monoclinic ZrO2 (P2_1/c), Si-for-Zr substitution (Si_Zr), charge +1, spin 1/2, about C1 symmetry, nucleus: Zr with 7 O at 2.08 to 2.19 Å, 2.08 Å from the atom with the most spin
functional: DD-PBE0 on HSE06 geometries
remark: the isotropic part is numerically unsure by about 3 MHz; the isotropic part lacks core polarization
isotropic component of the ⁹¹Zr hyperfine tensor: 13.1 MHz

HfZrO4 (Pc), Si-for-Hf substitution (Si_Hf), polar orthorhombic phase, Hf and Zr in alternate (001) planes, charge +1, spin 1/2, about C1 symmetry, nucleus: Zr with 7 O at 2.03 to 2.27 Å, 3.73 Å from the atom with the most spin
functional: HSE
remark: the isotropic part is numerically unsure by about 3 MHz; the isotropic part lacks core polarization
isotropic component of the ⁹¹Zr hyperfine tensor: 2.27 MHz